Within LAK on r²SCAN geometries, an O atom (of a hydroxyl; neighbours In at 2.11 Å (which has 6 O), In at 2.14 Å (6 O); H at 0.980 Å; 0.98 Å from the defect) at interstitial H (charge +1; as a hydroxyl; nearest metals In at 2.6 Å, Zn at 2.6 Å, In at 2.6 Å, Ga at 2.7 Å and Zn at 2.9 Å) in amorphous InGaZnO4 cooled from the melt at 3 K/ps (remark: such values missed their lab check; a learned potential made the glass; includes a lasting rearrangement of the glass; the sign means little, as η is near 1) is found to have a ¹⁷O quadrupolar coupling constant C_Q of 6.32 MHz and a η_Q of 0.90.